C in place of Si close to the boundary between the SiO2 film and the 4H-SiC(1-100) substrate, 4H-SiC, 0.3 Å in from interface 2, bonding 3 C + 1 O; HSE06 (remark: one site in one model; a metastable level; includes a wider rearrangement of the stack; this method missed its lab check; includes rebonding); fixed-geometry +2 → +1 level above the valence-band edge of 4H-SiC 1.85 eV; relaxation energy after the vertical transition from charge +2 to +1 0.91 eV; mass-weighted structural difference between the equilibrium geometries in charge states +2 and +1 15.6 amu^½ Å